{"formula": "C3Br5AuClN", "sg": "P21/m, #11", "xc": "MS-B86bl", "remark": "doubtful: the cell's symmetry or starting geometry may have kept it from a lower structure", "hole mass (harmonic mean over directions) [m_e]": 2.473}